DFT results

[HSE06] SnPb2TeO4Br2 (Amm2): theoretical electronic band gap = 2.3 eV
[MEAM (force field)] V2Pd3 (Cmcm), (001) surface, 8.7 Å film: surface energy per unit area = 2.0 J m⁻²
[HSE06] Sb2SSeTe, neutral Se-on-S antisite (site 2 of 2) in a sheet, 20-atom cell: EA = 4.5 eV
[r2SCAN] InGaBP3 (Cm): cell volume per atom = 19 Å^3/atom
[HSE06] ScPt2Si2 (P4/nmm), (100) surface, 11.6 Å film: DOS within ~0.2 eV of EF = 0.367 states/eV per atom
[MACE-MPA-0 (machine-learned potential)] Fe4CoNi3B4 (Amm2): bulk modulus B0 = 230 GPa
[PET-MAD-S 1.6 (machine-learned potential)] cubic perovskite BaNbO3 (Pm-3m), Al_Nb defect, sublattice concentration 1/7: substitution energy = -0.8 eV
[r²SCAN+rVV10] Nb2Mo2CN3 (P2/m), (110) surface, 12.7 Å film: theoretical electronic band gap = 0.0 eV
[r2SCAN] CaAg2Ge2 (I4/mmm), neutral Ag vacancy, 25-atom cell, from the pure elements: E_form = 0.9 eV
[r²SCAN+D3(BJ)-ATM] Ag7Cu3 (R-3m), neutral V_Cu defect (12-fold site), 40-site supercell, μ_Cu at the Cu-rich limit: E_form = 0.9 eV
[HSE06] NbSn5 (Pmma), neutral O interstitial, 24-atom cell: DOS within ~0.4 eV of EF = 0.359 states/eV per atom
[PBEsol] CaH2CdO2Cl2 (P3m1), neutral V_H defect (site 2 of 2), periodic cell with 32 atoms: net spin magnetic moment per cell = 1 Bohr magnetons, maximum local spin moment = 0.800 Bohr magnetons
[optB88-vdW] LiSeAsS (Cm), (010) slab, 10.6 Å slab: IP = 5.2 eV
[PBEsol] Ag3Al (C2/c), (001) slab, 11.7 Å slab: theoretical electronic band gap = 0.0 eV
[HSE06] Ba2SnTe3 (C2/c), (001) slab, 13.6 Å slab: IP = 4.3 eV
[MACE-MPA-0 (machine-learned potential)] ordered In0.6Al0.2Ga0.2P0.2As0.8 (C2): cell volume per atom = 27 Å^3/atom
[r²SCAN+D3(BJ)] Nb2CSSe (P3m1): DOS within ~0.2 eV of EF = 0.228 states/eV per atom
[HSE06] RaSrBr4 (R-3m), Y substituting for Sr, 1 in 4 (remark: doubtful: it includes the strain energy of another functional's geometry): substitution energy = 2.7 eV
[HISS] ordered Sn0.1Si0.4Ge0.5 (R3m): DOS within ~0.4 eV of EF = 0.015 states/eV per atom
[LDA] ordered Zr0.75Ti0.25O2 (Cmmm), (100) slab, 10.1 Å slab: IP = 7.5 eV
[HSE06] ordered Rb0.5K2.5P (P3m1), (11-20) slab, 5.7 Å slab: theoretical smallest direct gap = 0.414 eV
[MACE-MPA-0 (machine-learned potential)] CrZrTaC3 (Imm2): Voigt–Reuss–Hill shear modulus = 152.2 GPa, modulus of elasticity (Hill average) = 382.5 GPa, Hill-averaged Poisson ratio = 0.257, longitudinal wave speed cL in a polycrystal = 7.147 km/s, isotropic aggregate VS = 4.088 km/s, elastic Debye temperature θD = 609.0 K
[MACE-MPA-0 (machine-learned potential)] Ca3PdGa3Ge2 (P-62m): Voigt–Reuss–Hill shear modulus = 30.86 GPa, modulus of elasticity (Hill average) = 77.62 GPa, elastic tensor component C11 = 78.78 GPa, elastic tensor component C12 = 36.00 GPa, elastic tensor component C13 = 35.51 GPa, elastic tensor component C33 = 115.0 GPa
[PET-OMat-S (machine-learned potential)] MoCo5Pt6 (Immm): cell volume per atom = 14 Å^3/atom
[SevenNet-l3i5 (machine-learned potential)] VMoPtNi (Pmmm), Nb_V defect, sublattice concentration 1/8: substitution energy = -0.1 eV
[PBEsol+DMFT] Cu3V2O8 (P21/c) (remark: not the ground state): largest lasting magnetic moment of any d shell in the paramagnetic regime = 0.880 Bohr magnetons, max. d-shell μ_inst = 0.965 Bohr magnetons
[PBEsol] chalcopyrite AgAlS2 (I-42d), Ru_Ag defect, sublattice concentration 1/10: net spin magnetic moment per cell = 3 Bohr magnetons, maximum local spin moment = 1.756 Bohr magnetons
[rev-vdW-DF2] SrCaAuAg, (110) thin film, thickness ≈ 8 Å, Zn substituted for the outermost Ag: DOS within ~0.2 eV of EF = 0.843 states/eV per atom
[HSE06+D3] Hf2TiSe6 (P-31m): theoretical electronic band gap = 0.7 eV
[PBEsol] ordered MgAl1.5Ga0.5O4 (R-3m): E_f = -2.9 eV/atom
[r2SCAN] NbW2C3 (P-6m2), N substituting for C (next to 6 W), 1 in 12: length of lattice vector a = 2.946 Å, cell parameter along the c axis = 8.566 Å, average nearest-neighbor distance at the 6-coordinate dopant site = 2.219 Å, change in cell volume per atom = -0.388 %
[PBEsol] RuCo4Al5, (101) thin film, slab thickness ca. 11 Å, Miller indices {510} in the underlying cubic lattice, Cu substitution at the outermost Al positions: workfunction = 4.5 eV